Calculated properties

crystal  system  method  remark  result
amorphous In-Ga-Zn oxide (In:Ga:Zn = 4:2:3)  O atom (bonded to 1 Ga and 2 Zn at 1.78 to 1.97 Å), defect-free, quenched sample 5  HSE06 on r2SCAN geometries  such values missed their lab check; a learned potential made the glass; the sign means little, as η is near 1  quadrupole coupling C_Q of ¹⁷O 4.03 MHz
amorphous In-Ga-Zn oxide (In:Ga:Zn = 3:1:1)  O atom (bonded to 3 In and 1 Zn; 3.50 Å from the defect) at an O vacancy (charge 0; the missing O was bonded to 3 In; nearest metals In at 1.7 Å, In at 1.8 Å, In at 2.2 Å, In at 3.2 Å and Ga at 3.6 Å)  r²SCAN  such values missed their lab check; a learned potential made the glass  quadrupole coupling C_Q of ¹⁷O 3.28 MHz; field-gradient asymmetry η 0.47
amorphous In-Ga-O with In:Ga = 2:1  O atom (bonded to 4 In; 2.70 Å from the defect) at interstitial H (charge -1; as H on metal; nearest metals In at 1.9 Å, In at 1.9 Å, In at 2.8 Å, In at 3.0 Å and In at 3.3 Å)  r²SCAN  such values missed their lab check; a learned potential made the glass; usually not the lowest form at this charge; includes a lasting rearrangement of the glass  quadrupole coupling C_Q of ¹⁷O 2.59 MHz; field-gradient asymmetry η 0.87
amorphous form of InGaZnO4  O atom (bonded to 3 In and 1 Zn; 3.48 Å from the defect) at interstitial H (charge -1; as a hydroxyl; nearest metals Zn at 2.3 Å, Ga at 2.3 Å, In at 2.6 Å, Ga at 2.7 Å and Ga at 3.2 Å)  LAK on r2SCAN geometries  such values missed their lab check; a learned potential made the glass; it may ionize in a larger cell; metals trap two of the electrons, and in HSE06 such forms are almost never as stable as charge +1; includes a lasting rearrangement of the glass; the sign means little, as η is near 1  quadrupole coupling C_Q of ¹⁷O 2.52 MHz
a-InGaZnO (In:Ga:Zn = 1:2:1)  O atom (bonded to 2 In, 1 Ga and 1 Zn; 2.85 Å from the defect) at an O vacancy (charge 0; the missing O was bonded to 1 In, 2 Ga and 1 Zn; nearest metals Ga at 1.6 Å, In at 1.7 Å, Ga at 2.5 Å, Zn at 2.6 Å and In at 3.8 Å)  LAK on r2SCAN geometries  such values missed their lab check; a learned potential made the glass  quadrupole coupling C_Q of ¹⁷O -3.74 MHz
amorphous In-Ga-Zn oxide (In:Ga:Zn = 1:1:4)  O atom (bonded to 1 In and 3 Zn; 3.25 Å from the defect) at an O vacancy holding one H (charge +1; as H on metal; the missing O was bonded to 4 Zn; nearest metals Zn at 1.9 Å, Zn at 2.1 Å, Zn at 2.4 Å, Zn at 2.8 Å and Zn at 2.9 Å)  r²SCAN  such values missed their lab check; a learned potential made the glass  quadrupole coupling C_Q of ¹⁷O -1.95 MHz; field-gradient asymmetry η 0.85
a-InGaZnO (In:Ga:Zn = 2:2:1)  O atom (bonded to 2 In and 1 Ga at 1.84 to 2.17 Å), defect-free, quenched sample 4  LAK on r2SCAN geometries  such values missed their lab check; a learned potential made the glass  quadrupole coupling C_Q of ¹⁷O 3.98 MHz
a-InGaZnO (In:Ga:Zn = 3:1:2)  O atom (bonded to 2 In and 2 Zn; 2.83 Å from the defect) at an O vacancy holding one H (charge +1; as H on metal; the missing O was bonded to 3 In; nearest metals In at 2.1 Å, In at 2.2 Å, In at 2.6 Å, Zn at 3.3 Å and Zn at 3.5 Å)  HSE06 on r2SCAN geometries  such values missed their lab check; a learned potential made the glass  quadrupole coupling C_Q of ¹⁷O -2.73 MHz